Calculated properties

Compound	Case	Theory	Remark	Isotropic ¹H hyperfine coupling [MHz]	Principal ¹H hyperfine value (smallest in size) [MHz]	Principal ¹H hyperfine value (middle in size) [MHz]	Principal ¹H hyperfine value (largest in size) [MHz]
InGaZnO4 with an amorphous structure	H atom (neighbours Ga at 1.55 Å (which has 2 O); nearest O at 1.77 and 2.83 Å) at an O vacancy holding one H (charge 0; as H on metal; the missing O was bonded to 1 In, 1 Ga and 1 Zn; nearest metals Ga at 1.6 Å, In at 1.8 Å, Ga at 2.6 Å, Ga at 3.5 Å and Ga at 3.6 Å)	LAK on r2SCAN geometries	not checked against measurements; a learned potential made the glass; the structure isn't a minimum in HSE06; this form is never the stable one in HSE06	270	267	268	277